We ran rev-vdW-DF2 on the decomposition of RhF6* to RhF5* + F* over Al/Rh-terminated RhAl(110) in the presence of coadsorbed CH3CH(CH2)CH3 (3.0 nm⁻²) (A = 1.01 nm²) (remark: this method missed its lab check on clean surfaces' barriers; further bonds break past the saddle) and found that its saddle-point energy with respect to the gaseous reactant is -7.64 eV.